Calculated properties

[hybrid DFT (HSE06)] Li4AuNI2 (space group Immm): formation energy from the elements = -0.81 eV per atom
[MACE-MPA-0 (machine-learned potential)] Sc3AlO (space group Cmmm): compression modulus = 85 GPa
[DFT (r2SCAN)] CuGe2As3 (space group Cc), in the CuSn2As3 lattice: wavenumber of the lowest-lying optical phonon at the Brillouin zone centre (negative if imaginary) = 65.09 cm^-1
[M08-HX] BeCd3S4 (space group P-43m), under biaxial strain of +0.5% in the (001) plane: computed direct band gap = 4.841 eV
[r2SCAN+SOC] HfTiN (space group Cmmm): near-Fermi-level density of states (DOS, window half-width ≈ 0.4 eV) = 0.439 states/eV per atom, enthalpy of mixing ΔH_mix from the P42/mnm end members Ti2N and Hf2N = 10.57 meV/atom
[r2SCAN+rVV10] CdO (cadmium monoxide) (space group I4/m), uniaxially strained by +3.6% along [100]: computed band gap E_g = 0.50 eV; vs observed: unstrained CdO (phase not stated): optical gap 2.1 eV (table mostly from optical gaps)
[DFT (PBEsol)] Ti4AuInC2 (space group P-6m2): cell volume per atom = 14.1 Å³/atom
[PET-MAD-S 1.6 (machine-learned potential)] V2WSi6 (space group C222) (remark: without LO-TO splitting): highest phonon wavenumber at q = 0 (without LO–TO splitting) = 451 cm^-1
[DFT (r2SCAN)] TaNb3W2Mo2 (space group I4mm): ρ = 12.65 g cm⁻³, avg. NN distance r_NN = 2.785 angstrom, unit cell dimension a = 4.556 angstrom, c-axis length = 12.89 angstrom, mean separation ⟨d⟩ between tantalum and its 8 closest neighbors = 2.791 angstrom, mean separation ⟨d⟩ between niobium and its 8 closest neighbors = 2.790 angstrom
[hybrid DFT (HSE06)] V2MoPd (space group P4/nmm), on the lattice of V2MoAu: computed band gap E_g = 0.00 eV
[DFT (r2SCAN)] HfZrMoIr (space group F-43m): cell volume per atom = 17.7 Å³/atom
[DFT (r2SCAN)] ordered In0.2Al0.8P0.2As0.8 (space group R3m), uniaxially strained by -0.75% along [0001]: wavenumber of the lowest-lying optical phonon at the Brillouin zone centre (negative if imaginary) = 43.22 cm^-1, average ε_∞ = 8.567, n_avg (long-wavelength limit, mean over directions) = 2.927
[DFT (r2SCAN)] Sc2AlSi2 (space group P4/mbm): computed band gap E_g = 0.00 eV
[DFT (PBEsol)] V2MoCr (space group F-43m), +1.5% biaxial strain in the (001) plane: computed band gap E_g = 0.00 eV
[EAM (force field)] MgTi2Pt3 (space group P4/mmm) (remark: doubtful: it relaxed to a cell whose proportions differ from the given one's by over 8%): shear modulus (VRH average) = 33.18 GPa, Hill-averaged Young's modulus = 91.71 GPa, elastic modulus C11 = 193.5 GPa, elastic modulus C12 = 69.45 GPa, elastic modulus C13 = 114.4 GPa, elastic modulus C33 = 190.3 GPa
[WC] L12 lanthanum tristannide (space group Pm-3m) (remark: doubtful): near-Fermi-level density of states (DOS, window half-width ≈ 0.2 eV) = 0.582 states/eV per atom
[optPBE-vdW] FrCdICl2 (space group P4/mmm): compression modulus = 27 GPa
[DFT-LDA] half-Heusler HfPtGe (space group F-43m): cell volume per atom = 18.5 Å³/atom
[DFT (r2SCAN)] Sb2Te2Se (space group P21/m): ρ = 5.929 g cm⁻³, avg. NN distance r_NN = 2.809 angstrom, unit cell dimension a = 6.521 angstrom, b-axis lattice constant = 4.219 angstrom, c-axis length = 11.94 angstrom, β angle of the conventional unit cell = 100.0 °
[PET-OMAD-S (machine-learned potential)] Ag3Te2 (space group P-3m1): elastic modulus C44 = 21.12 GPa, Poisson's ratio (Hill) = 0.434, longitudinal wave speed c_L in a polycrystal = 2.997 km s⁻¹, polycrystalline shear wave velocity = 1.023 km s⁻¹, Θ_D (elastic) = 120.7 K
[vdW-DF3-opt2] Ta6C5 (space group C2/m): computed band gap E_g = 0.00 eV
[hybrid DFT (HSE06)] InGaBAlP4 (space group Pm), -2.4% uniaxial strain along [001]: unit cell dimension a = 6.543 angstrom, b-axis lattice constant = 3.791 angstrom, c-axis length = 6.484 angstrom, ρ = 3.780 g cm⁻³, avg. NN distance r_NN = 2.192 angstrom, shortest P–neighbor distance in the first coordination shell = 1.986 angstrom
[MACE-MPA-0 (machine-learned potential)] Ga2B4As3N3 (space group P3m1) (remark: without LO-TO splitting): highest phonon wavenumber at q = 0 (without LO–TO splitting) = 947 cm^-1
[DFT-LDA] SnPtS3Te (space group P3m1) (remark: doubtful: it relaxed to a cell whose proportions differ from the given one's by over 8%): formation energy from the elements = -0.44 eV per atom